DFT results

With r2SCAN, we obtain for Y$_3$Nb$_2$Si$_3$ (space group P6$_3$/mcm, no. 193) (remark: the magnetic order is undecided) a net magnetization of 0.04 μB per atom.
With r2SCAN, we obtain for AcCu2Si2 (space group I4/mmm) a theoretical energy gap of 0.00 eV.
Calculations on the (010) surface plane of MgAl$_2$SiN$_4$ (space group Pmn2$_1$, no. 31) with r2SCAN (remark: on (010), C next to Mg, H to N) yield an energy of dissociatively adsorbed CH$_4$ with adjacent fragments, using the r²SCAN functional of -0.45 eV.
Calculations on ThZrAs$_2$ (space group R$\bar{3}$m, no. 166) with r2SCAN yield a volume of 23.6 Å³ per atom.